RhNiSi2 (P4mm), Ge substituting for Si (next to 4 Ni, 2 Rh and 4 Si), 1 in 16 by r2SCAN+rVV10 → D(E) averaged from about 0.4 eV below to about 0.4 eV above EF 0.362 states/eV per atom
rhombohedral PtTe (R-3m) by r2SCAN+rVV10 → D(E) averaged from about 0.4 eV below to about 0.4 eV above EF 0.440 states/eV per atom
triclinic AgHgF6 (P-1), point defect F_i[0], 32 atoms per supercell by GGA-PBEsol → D(E) averaged from about 0.4 eV below to about 0.4 eV above EF 0.227 states/eV per atom
rhombohedral Nb3N2 (R-3c), point defect V_Nb[0], 40 atoms per supercell by OFR2 → D(E) averaged from about 0.4 eV below to about 0.4 eV above EF 0.392 states/eV per atom